Calculated properties

Lu6WO12 (No. 148) by r2SCAN + spin-orbit coupling => r2SCAN E_g w/ SOC 2.81 eV
BiScO3 (Pcca) by r2SCAN + spin-orbit coupling => r2SCAN E_g w/ SOC 2.57 eV
SbHCl6 (No. 2) by r2SCAN + spin-orbit coupling => r2SCAN E_g w/ SOC 2.33 eV
ZnO (No. 62) by r2SCAN + spin-orbit coupling => r2SCAN E_g w/ SOC 1.26 eV [experiment: ZnO (hexagonal): band gap 3.3 eV (4 K, direct)]
Na2MgBr4 (No. 65) by r2SCAN + spin-orbit coupling => r2SCAN E_g w/ SOC 4.93 eV
CaTiF6 (No. 148) by r2SCAN + spin-orbit coupling => r2SCAN E_g w/ SOC 5.46 eV
Cu2MoO4 (No. 70) by r2SCAN + spin-orbit coupling => r2SCAN E_g w/ SOC 0.94 eV
Pb2O3 (No. 62) by r2SCAN + spin-orbit coupling => r2SCAN E_g w/ SOC 0.66 eV
CsCeCl5 (C2/c) by r2SCAN + spin-orbit coupling => r2SCAN E_g w/ SOC 1.56 eV
CsF4 (No. 14) by r2SCAN + spin-orbit coupling => r2SCAN E_g w/ SOC 2.67 eV
K2AgSbS4 (No. 34) by r2SCAN + spin-orbit coupling => r2SCAN E_g w/ SOC 1.53 eV
HfTi3O8 (No. 2) by r2SCAN + spin-orbit coupling => r2SCAN E_g w/ SOC 2.87 eV
Zn2Br3Cl (No. 25) by r2SCAN + spin-orbit coupling => r2SCAN E_g w/ SOC 3.48 eV
Rb2CaSi4O10 (P-1) by r2SCAN + spin-orbit coupling => r2SCAN E_g w/ SOC 4.95 eV
Sr2GaO3Cl (No. 129) by r2SCAN + spin-orbit coupling => r2SCAN E_g w/ SOC 3.09 eV
PbBiO2F (No. 156) by r2SCAN + spin-orbit coupling => r2SCAN E_g w/ SOC 2.38 eV